Calculated properties

With N12, we obtain for A15 Mo3Sn [Pm-3n] an E_f of -0.1 eV per atom. Calculations on Ca4ZnAl [P4/mmm] with HSE06 (remark: doubtful: it includes the strain energy of another functional's geometry) yield an E_f of -0.1 eV per atom. Calculations on TiS2 [P4_2/mnm] (at 2 GPa) with PBEsol yield an electronic DOS in a window of about ±0.2 eV centered on the Fermi energy of 0.142 states/eV per atom. Calculations on Ti4CO [P2/m] with PBEsol yield an electronic DOS in a window of about ±0.2 eV centered on the Fermi energy of 0.929 states/eV per atom. With PET-MAD-S 1.6 (machine-learned potential), we obtain for Nb8TiHf [Cmmm] (ε_biax = +3% in the (010) plane) a softest optical mode frequency at q = 0 (negative if unstable) of 34.59 1/cm. Calculations on Ca2AsI [R-3m] with PET-OMAD-S (machine-learned potential) yield a bulk modulus B of 30 GPa. With r2SCAN, we obtain for GaLiSSe [I2_12_12_1] an electron effective mass of 0.32 m0. Calculations on Sb4Al4NAs7 [R3m] with N12 yield an electronic DOS in a window of about ±0.4 eV centered on the Fermi energy of 0.335 states/eV per atom. With SG4, we obtain for RuScK2O6 [Fm-3m] (lattice parameters set to K2LaRuO6 values) an electronic DOS in a window of about ±0.2 eV centered on the Fermi energy of 0.489 states/eV per atom. With HSE06, we obtain for MoNi4 [R-3m] (remark: doubtful: the cell isn't fully relaxed) a calculated band gap of 0.0 eV. In experiments on MoNi4 (phase not stated), the band gap is 0 eV (metallic, no gap). Calculations on CO2 [Cc] with HSE06+BSE yield a binding energy of the lowest Q = 0 exciton of 1.648 eV, an energy of the first bright exciton of 8.031 eV and a refractive index at λ = 589 nm from the Bethe–Salpeter equation of 1.792. In the lab, CO2 (solid, Pa-3) shows a refractive index of 1.41 (at 589 nm). With r²SCAN+SOC, we obtain for Y2TeSe [R3m] (-0.75% uniaxial deformation along [11-20]) (remark: doubtful) an avg. Fermi velocity vF of 2.938 10⁵ m/s.